Calculated properties

Compound & Symmetry & Case & Method & E_vac − EF [eV] \\
\hline
(10-17) Nb7Rh6 surface & R-3m & - & DFT (r2SCAN) & 4.2 \\
chrome carbide (Cr3C2) & Cmcm & (130) surface plane & r²SCAN+rVV10 & 4.7 \\